Computed values

F-terminated m-HfO2(-111) (18.3 F nm⁻²), reaction Hf(N2H4)2* + 4 F* → Hf vacancy + HfF4(N2H4)2(g) at a top Hf atom (originally bonded to 6 F; already out on the surface, 6.3 Å from its lattice site), in a rebuilt form of the surface, 1.31 nm² cell by RPBE//r2SCAN+rVV10 (remark: not checked against measurements; the surface has many rebuilt forms, and lower ones may exist; the surface is metastable, as it has a lower form) -> energy change on desorption of the etch product 0.58 eV
α-AlF3(01-12) with one added AlF3 unit, reaction Al(OH)2* + F* → AlF(OH)2(g) at the added Al atom (originally bonded to 5 F), 1.92 nm² cell by rev-vdW-DF2//r2SCAN+rVV10 (remark: not checked against measurements) -> energy change on desorption of the etch product 3.61 eV
LaCl3(10-10) slab, reaction La(NMe2)* + 2 Cl* → La vacancy + LaCl2(NMe2)(g) at a top La atom (originally bonded to 8 Cl), 1.96 nm² cell by r2SCAN+rVV10 (remark: not checked against measurements) -> energy change on desorption of the etch product 4.73 eV